First-principles data

hexagonal SnGe (P63/mmc), pressure: 4.5 GPa by GFN1-xTB (tight binding) => enthalpy referenced to the sphalerite-type structure -336.9 meV atom⁻¹
monoclinic WGdO4Cl (C2/m) by PBE+U => mean atomic volume 19 A^3/atom